{"formula": "diamond (C)", "case": "germanium–hydrogen defect pair (Ge_C–H_i), charge +1, C1 symmetry", "xc": "HSE06 at r2SCAN's lattice", "mean distance from H to 2 C neighbours (for the defect's H, 96-site cell, one k-point) [Å]": 1.146}